First-principles data

AlN(0001), with NH2 on three in four of the top Al atoms and NH3 on the rest, then modified (NH2 replaced by F: 1.0 per nm²), recoil ejection of F from the surface, F bonded to 1 surface Al atom and 0.80 Å lower than the highest atom, initial velocity along the outward normal, 1.00 nm² supercell, T = 0 K; r2SCAN; length of its F-Al bond to the surface (before the kick): 1.73 Å; Bader charge of the kicked F (before the kick): -0.88 e; mean Bader charge of the Al bonded to it (before the kick): 2.42 e
initially bare Al(111), then modified (added F: 4.8 per nm²), recoil ejection of F from the surface, kick along the outward normal to the F atom, which has 1 F-Al bond to the surface and is outermost, 0.83 nm² cell at 0 K; r2SCAN; length of its F-Al bond to the surface (before the kick): 1.63 Å; Bader charge of the kicked F (before the kick): -0.84 e; mean Bader charge of the Al bonded to it (before the kick): 2.51 e